* monoclinic HfO2, point defect P_Hf, charge 0, spin 1/2, about C1 symmetry, nucleus: O with 3 Hf at 2.08 to 2.14 Å, 2.8 Å from the atom with the most spin: r2SCAN on HSE06 geometries (remark: this charge is never the stable one; in a test radical the isotropic part was over 25% off the all-electron value) isotropic hyperfine parameter a for ¹⁷O -28.1 MHz, ¹⁷O anisotropic HFCC A_aniso (A∥ = A_iso + 2A_aniso) -7.03 MHz
* W(110) (clean surface), reaction imidazole → C3H3N2* + H* (by C-H scission), slab cell with a surface area of 1.13 nm²: r2SCAN+rVV10 dTS(C–H) of the bond cleaved in the reaction 1.51 angstrom, lower limit of the transition-state imaginary frequency 1128 1/cm
* N at the coincidence interface of Rh(111) with TiN(001), one solute atom per 1.00 nm², matched at 16:11 surface cells, rotated by 4.3°, TiN strained by 2.4% and -0.8%: r²SCAN (remark: not checked against measurements; an idealized interface, with no sites tried inside the TiN; the host has moments that may be an artifact) free-surface segregation energy from an interstitial site in bulk Rh (negative if bound), solute on the TiN fracture surface -0.76 eV
* Ru(0001) (clean surface), reaction Ru(tmm)(CO)3 → Ru(tmm)(CO)2* + CO* (Ru(tmm)(CO)3 = tricarbonyl(trimethylenemethane)ruthenium) at a full inhibitor layer of ethanethiol (bound by EtSH → C2H5S* + ½ H2; 6.3 per nm²), less one molecule per cell,, 1.57 nm² surface unit cell, gas-phase pressure of 10 Pa: transition-state theory on r2SCAN+rVV10 (remark: not checked against measurements; a spectator ligand has slipped on or left its metal; from a constrained structure, not a true saddle; the inhibitors move aside, over an unknown barrier; the top may be a constrained point on the way into the layer; with estimated vibrations) base-10 logarithm of the reverse rate coefficient in s⁻¹ at 250 °C 2.1
* amorphous InGaZnO_x (In/Ga/Zn molar ratio 3/1/2), O atom (bonded to 1 Ga and 3 Zn; 3.78 Å from the defect) at interstitial H (charge -1; as H on metal; nearest metals Zn at 1.7 Å, Ga at 1.8 Å, In at 2.6 Å, Ga at 3.2 Å and Zn at 3.2 Å): HSE06 on r2SCAN geometries (remark: such values missed their lab check; a learned potential made the glass; usually not the lowest form at this charge) ¹⁷O quadrupolar coupling constant C_Q -0.78 MHz
* gas-phase dissociative ionization e⁻ + tBuCl → CH3CCl(CH2)CH3⁺ (rearranged) + H + 2 e⁻, parent molecule: tert-butyl chloride: B2GP-PLYP-D3(BJ)//ωB97X-D3(BJ) (remark: this method's mean absolute error is over its lab check's limit) thermodynamic threshold (T = 0 K) 11.20 eV
* HF + Ge(SiH3)3(SiH2OH) reaction yielding SiH2F(OH) + GeH(SiH3)3 in water, 1 molar in pure water, molecules treated as undissociated, explicit solvent omitted: PBE0-D3(BJ)/SMD//B3LYP-D4 (remark: checked against only a few measurements; the continuum hydrates HF too weakly) Gibbs free energy of reaction at 25 °C -103.9 kJ/mol
* gas-phase ion-pair formation e⁻ + SnMeEt → SnEt⁺ + CH3⁻ + e⁻: PBE0-D3(BJ)//ωB97X-D3(BJ) (remark: not checked against measurements) thermodynamic threshold (T = 0 K) 9.09 eV
* free pair of neutral arsenic and bismuth atoms, lowest state found, head-on (180° c.m. scattering), c.m. energies: scalar-relativistic ωB97M-V (remark: not checked against measurements) minimum internuclear distance at a collision energy of 300 eV 0.950 angstrom, minimum internuclear distance at a collision energy of 1000 eV 0.705 angstrom, minimum internuclear distance at a collision energy of 3000 eV 0.514 angstrom
* H at O's lattice site in an m-HfO2(010) stack between Pt(111) electrodes, d = 1.7 Å from the electrode's outermost plane, interface 1, 2 Hf + 1 Pt coordination, 9.4×10¹³ cm^-2: PBEsol (remark: one site in one model; not checked against measurements) formation energy at the metal gate Fermi level, chemical potentials from H2 and O2 molecules 2.17 eV
* Si(001)-(2×1):H with non-rebonded SB steps, reaction SiCl4(g) + H* → SiCl3* + HCl(g) (exchange with a surface group; the two bonds swap partners) at a surface Si atom at a step's edge, lateral cell area of 4.73 nm²: transition-state theory on rev-vdW-DF2//r2SCAN+rVV10 (remark: not checked against measurements) log10 of the rate in s⁻¹ per unoccupied site for gas-phase reactant at 1 Torr crossing the barrier at 400 °C -13.9, log10 of the rate in s⁻¹ per unoccupied site for gas-phase reactant at 1 Torr crossing the barrier at 600 °C -10.1, log10 of the rate in s⁻¹ per unoccupied site for gas-phase reactant at 1 Torr crossing the barrier at 800 °C -7.7, log10 of the rate in s⁻¹ per unoccupied site for gas-phase reactant at 1 Torr crossing the barrier at 1000 °C -6.1, common logarithm of the rate constant in s⁻¹ for the adsorbed reactant to cross the barrier at 400 °C -5.1, common logarithm of the rate constant in s⁻¹ for the adsorbed reactant to cross the barrier at 600 °C -1.0
* reaction 2 NiCp2(g) + SiHCl3(g) + 3 H2(g) → Ni2Si(s) + 4 CpH(g) + 3 HCl(g): CCSD(T) with measured sublimation enthalpies and rev-vdW-DF2's formation energy of the solid enthalpy change of the reaction at 298 K 0.24 eV
* noncrystalline SiO2 surface with 4.1 OH per 100 Å², etch step (*O)Si(OH)3 + H2O(g) → *OH + Si(OH)4(g) (H2O breaking the last Si-O back bond, with a neighbouring group of the surface as the proton's relay; once the site has reacted with 2 H2O), four-coordinate Si site, Si-O = 1.61/1.61/1.63/1.65 Å in the initial state, 1.63 Å bond dissociates, 1.45 nm² periodic cell: transition-state theory on HSE06-D3(BJ)//r2SCAN+rVV10 (remark: r2SCAN+rVV10 missed its lab check on barriers; one patch of a glass that a learned potential made; one site of one small amorphous model; the products lie above the transition state; the surface is metastable, as it has a lower form) log10 of the forward rate per vacant site (s⁻¹) from the gas at a reactant partial pressure of 1 Torr and 250 °C -7.0, log10 of the forward rate per vacant site (s⁻¹) from the gas at a reactant partial pressure of 1 Torr and 600 °C -4.0, log10 of the rate constant in s⁻¹ for passage from the adsorbed state through the TS at 25 °C -12.8, log10 of the rate constant in s⁻¹ for passage from the adsorbed state through the TS at 250 °C -2.8, log10 of the rate constant in s⁻¹ for passage from the adsorbed state through the TS at 600 °C 2.5
* amorphous InGaZnO4 of low density (4.75 g/cm³), O atom (neighbours Ga at 1.85 Å (which has 4 O), Zn at 1.99 Å (4 O), In at 2.07 Å (5 O)), defect-free, quenched sample 4, 1 eV broadening, energy scale calibrated to ZnO's measured peak: LAK with a full core hole on r2SCAN geometries (remark: not checked against measurements; a learned potential made the glass) O K-edge absorption cross section at the 1st of 3 peaks 0.91 Mb, σ_abs at O K-edge peak 2 of 3 0.74 Mb, absolute height of the 3rd of 3 oxygen K-edge absorption peaks 0.74 Mb
* amorphous InGaZnO_x (In/Ga/Zn molar ratio 1/1/2), O atom (bonded to 2 In, 1 Ga and 1 Zn; 2.25 Å from the defect) at interstitial H (charge +1; as a hydroxyl; nearest metals Ga at 2.3 Å, Zn at 2.4 Å, Zn at 2.5 Å, Zn at 2.6 Å and In at 3.1 Å): LAK on r2SCAN geometries (remark: such values missed their lab check; a learned potential made the glass) ¹⁷O quadrupolar coupling constant C_Q 2.80 MHz
* Si2H6 on Cl-terminated Si0.5Ge0.5(100)-(2×1), with one Cl per dimer atom, associative (non-dissociative) adsorption at 0.82 nm⁻²: r2SCAN+rVV10 (remark: one random arrangement of the alloy; at best metastable, as a reacted form is lower in r2SCAN+rVV10; some Bader basins are ill defined) net charge of the adsorbed species by Bader partitioning 0.01 e
* hydroxylated α-Al2O3(0001) with a bridging OH density of 15.3 nm⁻², band of the bend of CH bonded to two C and Hf (mixed with the C-C stretch of CH bonded to two C and Hf; the 4th highest in wavenumber of 8 such; 3 modes per cell) at the reacting site after the step O-H* + Hf(MeCp)2Me(OMe) → O-Hf(MeCp)2(OMe)* + CH4, A_cell = 1.4 nm²: r2SCAN+rVV10 (remark: such values missed their lab check in r2SCAN+rVV10; the product may have lower forms) position of the band's lowest-lying mode in the harmonic approximation 1061 1/cm, harmonic frequency ω of the band's highest-frequency mode 1096 1/cm
* reaction [VO2F2]⁻ + H2O ⇌ [VO2F2(OH)]²⁻ + H⁺ in aqueous solution: PBE0-D3(BJ)/SMD//B3LYP-D4 with no outer waters and a literature proton hydration energy (remark: the same calculation in ωB97M-V/SMD missed its lab check; the method's mean absolute error on like measurements is 4.1 log units) −log₁₀ Ka (T = 25 °C) 18.3
* the reaction SiCl2F2* → SiCl2F* + F* on Si-terminated Mo5Si3(110): harmonic transition-state theory on rev-vdW-DF2 (remark: this method missed its lab check on barriers) decadic logarithm of the forward rate coefficient in s⁻¹ at 200 °C 1.8, decadic logarithm of the forward rate coefficient in s⁻¹ at 300 °C 3.6, decadic logarithm of the forward rate coefficient in s⁻¹ at 400 °C 4.8, log10 of the reverse rate constant in s⁻¹ at 300 °C, per site at unit coverages -1.2, log10 γ at 300 °C, γ = reaction probability per gas-surface collision -9.9
* w-ZnS with a 180° domain wall on (21-30), IDB*, kink density 1 per 2.5 cells, wall displacement via kink migration: r2SCAN+rVV10 (remark: not checked against measurements; small changes of the gap are unreliable) calculated bandgap energy (of a single domain, on the supercell's k-mesh) 2.8 eV, calculated bandgap energy (with the walls, on the supercell's k-mesh) 2.8 eV, upward shift of the valence band top from its single-domain position 0.00 eV, conduction band edge energy referenced to the single-domain conduction band edge 0.03 eV
* Sn4As3 in R-3m, cell and coordinates from the r²SCAN meta-GGA: PBEsol (remark: without dispersion, so weakly bound layers or chains may lie too far apart) areal ballistic conductance for transport normal to the (0001) plane 0.315 ×10¹⁵ S/m², areal ballistic conductance for transport normal to the (10-10) plane 0.453 ×10¹⁵ S/m², areal ballistic conductance for transport normal to the (11-20) plane 0.457 ×10¹⁵ S/m², areal ballistic conductance for transport normal to the (10-11) plane 0.450 ×10¹⁵ S/m²
* the gas-phase reaction TaCl5 + SiH4 → TaHCl4 + SiH3Cl: transition-state theory on CCSD(T)//PBE0-D3(BJ) (remark: not checked against measurements) log10(k′/s⁻¹), with k′ the pseudo-first-order rate constant at 100 Pa co-reactant and 200 °C -5.6, log10(k′/s⁻¹), with k′ the pseudo-first-order rate constant at 100 Pa co-reactant and 300 °C -4.1, log10(k′/s⁻¹), with k′ the pseudo-first-order rate constant at 100 Pa co-reactant and 400 °C -3.0
* bixbyite In2O3 in Ia-3, point defect Sb_In, Wyckoff 8a site, 6-fold coordinated by O, mean neighbour distance 2.18 Å: r2SCAN with HSE06 band edges (remark: a further charge may be stable) most positive thermodynamically stable charge state 2 e, minimum stable charge q_min 0.00 e
* gaseous GeMe(OH)2⁺, singlet, cation of: dihydroxo(methyl)germanium: ωB97X-D3(BJ) distance between the germanium and carbon atoms 1.902 angstrom, Ge–O distance (center to ligand) 1.701 angstrom, smallest ∠(C–Ge–O) 120 °, largest carbon–germanium–oxygen bond angle 129 °, θ_O-Ge-O 111 °